Simulation summary

* monoclinic potassium tetratitanate (space group C2/m): r2SCAN isochoric specific heat capacity (298 K) 0.688 kJ/(kg K)
* orthorhombic nickel(II) sulfate (space group Pmn2<sub>1</sub>): r2SCAN+U isochoric specific heat capacity (298 K) 0.625 kJ/(kg K)
* triclinic ordered Sr<sub>0.5</sub>Ca<sub>0.5</sub>AlSiN<sub>3</sub> (space group P1): r2SCAN isochoric specific heat capacity (298 K) 0.602 kJ/(kg K)
* rhombohedral CaLaNS (space group R3m): r2SCAN isochoric specific heat capacity (298 K) 0.400 kJ/(kg K)
* rhombohedral NaDyS<sub>2</sub> (space group R-3m): r2SCAN isochoric specific heat capacity (298 K) 0.373 kJ/(kg K)
* BaZn2(BO3)2 (space group P212121): r2SCAN isochoric specific heat capacity (298 K) 0.480 kJ/(kg K)
* monoclinic ordered SiSe<sub>1.5</sub>S<sub>0.5</sub> (space group Cm): r2SCAN+rVV10 isochoric specific heat capacity (298 K) 0.398 kJ/(kg K)
* orthorhombic SrVO<sub>3</sub>Cl (space group Pnma): r2SCAN isochoric specific heat capacity (298 K) 0.532 kJ/(kg K)
* orthorhombic Cs<sub>2</sub>VF<sub>6</sub> (space group Immm): r2SCAN+U isochoric specific heat capacity (298 K) 0.452 kJ/(kg K)
* LaMg2TaN4 (space group Pmn21): r2SCAN isochoric specific heat capacity (298 K) 0.355 kJ/(kg K)
* rhombohedral Bi<sub>2</sub>ZnMnO<sub>6</sub> (space group R3): r2SCAN+U isochoric specific heat capacity (298 K) 0.319 kJ/(kg K)
* rhombohedral Na<sub>3</sub>AuS<sub>2</sub> (space group R-3c): r2SCAN isochoric specific heat capacity (298 K) 0.426 kJ/(kg K)
* tetragonal Hf<sub>2</sub>TiPt<sub>4</sub>Sb<sub>4</sub> (space group I-42m): r2SCAN isochoric specific heat capacity (298 K) 0.157 kJ/(kg K)
* orthorhombic Ca<sub>3</sub>AlP<sub>3</sub> (space group Pnma): r2SCAN isochoric specific heat capacity (298 K) 0.656 kJ/(kg K)
* monoclinic ordered Sr<sub>0.5</sub>Ca<sub>1.5</sub>CuO<sub>3</sub> (space group Cm): r2SCAN isochoric specific heat capacity (298 K) 0.580 kJ/(kg K)
* orthorhombic BaCaZnP<sub>2</sub> (space group Cmc2<sub>1</sub>): r2SCAN+rVV10 isochoric specific heat capacity (298 K) 0.383 kJ/(kg K)
* melilite-type Ba<sub>2</sub>MgGe<sub>2</sub>O<sub>7</sub>: r2SCAN isochoric specific heat capacity (298 K) 0.414 kJ/(kg K)
* tetragonal holmium arsenate (space group I4<sub>1</sub>/amd): r2SCAN isochoric specific heat capacity (298 K) 0.361 kJ/(kg K)
* orthorhombic NaCaAsO<sub>4</sub> (space group Pnma): r2SCAN isochoric specific heat capacity (298 K) 0.659 kJ/(kg K)
* orthorhombic ordered Sr<sub>0.5</sub>Ca<sub>0.5</sub>Al<sub>2</sub>O<sub>4</sub> (space group Imm2): r2SCAN isochoric specific heat capacity (298 K) 0.663 kJ/(kg K)
* rhombohedral Sr<sub>3</sub>Bi<sub>2</sub>Te<sub>2</sub>S<sub>4</sub> (space group R-3m): r2SCAN+rVV10 isochoric specific heat capacity (298 K) 0.247 kJ/(kg K)
* Nd3AgSiSe7 (space group P63): r2SCAN+rVV10 isochoric specific heat capacity (298 K) 0.252 kJ/(kg K)
* spinel Tm<sub>2</sub>MgSe<sub>4</sub>: r2SCAN+rVV10 isochoric specific heat capacity (298 K) 0.246 kJ/(kg K)
* cubic HfFeRuGe (space group F-43m): r2SCAN isochoric specific heat capacity (298 K) 0.227 kJ/(kg K)